According to optB88-vdW, a neutral Hf vacancy (site 2 of 2) in Hf3TaFe4 (P4/mmm) (32-atom cell) has an electronic density of states near the Fermi level (within about 0.4 eV) of 0.714 states/eV per atom, a spin polarization near the Fermi level of 12.01 %, a total spin magnetic moment of the cell of 1.197 μ_B and a max. atomic spin moment ms of 0.513 μ_B.

According to rVV10, SbAsTe3 (C2/m) has an electronic density of states near the Fermi level (within about 0.4 eV) of 0.181 states/eV per atom.

According to HSE06, a neutral Co vacancy defect in Co2Pt (I4/mmm) (27 atoms per supercell) (remark: doubtful: the cells may be in different spin or electronic states, so their differences needn't come from the stated change) has an electronic density of states near the Fermi level (within about 0.4 eV) of 0.326 states/eV per atom, a spin polarization near the Fermi level of -24.17 %, a total spin magnetic moment of the cell of 38.92 μ_B and a max. atomic spin moment ms of 2.307 μ_B.

According to r2SCAN, Al-site Zn (10-fold site) in LaFe4Al8 (C2/m) (1/16 substitution) has an electronic density of states near the Fermi level (within about 0.4 eV) of 0.494 states/eV per atom, a spin polarization near the Fermi level of -42.24 %, a total spin magnetic moment of the cell of 14.74 μ_B and a max. atomic spin moment ms of 2.110 μ_B.

At the vdW-DF-cx level, Ti-site Sb in Ti2Ag (I4/mmm) (1/18 substitution) shows an electronic density of states near the Fermi level (within about 0.4 eV) of 0.844 states/eV per atom.

According to r2SCAN+SOC, P substituting for Te (site 4 of 5) in Ti3Te5 (P-1) (1 in 20) has an electronic density of states near the Fermi level (within about 0.4 eV) of 0.650 states/eV per atom.

According to r2SCAN+rVV10+SOC, a neutral S vacancy defect (site 5 of 9) in ordered Hf0.8Zr0.2S1.8Te0.2 (P3m1) (45 atoms per supercell) has an electronic density of states near the Fermi level (within about 0.4 eV) of 0.284 states/eV per atom.

At the r2SCAN+rVV10 level, MnFe2PtNi4 (Amm2) shows an electronic density of states near the Fermi level (within about 0.4 eV) of 0.576 states/eV per atom, a spin polarization near the Fermi level of -52.89 %, a max. atomic spin moment ms of 3.704 μ_B and a mixing enthalpy with respect to Cmmm Mn3PtNi4 and Cmmm Fe3PtNi4 of 12.17 meV atom⁻¹.

According to HSE12, Mn4PdNi5 (Pmmm) (remark: doubtful: it relaxed to a cell whose proportions differ from the given one's by over 8%) has an electronic density of states near the Fermi level (within about 0.4 eV) of 0.170 states/eV per atom, a spin polarization near the Fermi level of 30.02 % and a max. atomic spin moment ms of 4.152 μ_B.

According to PBEsol, a neutral N vacancy defect (site 1 of 2) in Zr4InN3 (P6_3/mmc) (48 atoms per supercell) has an electronic density of states near the Fermi level (within about 0.4 eV) of 0.328 states/eV per atom.

According to PBEsol, Nb2PdAl3 (P63/mmc) has an electronic density of states near the Fermi level (within about 0.4 eV) of 0.434 states/eV per atom.

According to r2SCAN, V4MnMo3 (Im-3m) has an electronic density of states near the Fermi level (within about 0.4 eV) of 0.676 states/eV per atom and a mixing enthalpy with respect to Pm-3m VMo and Pm-3m VMn of 45.12 meV atom⁻¹.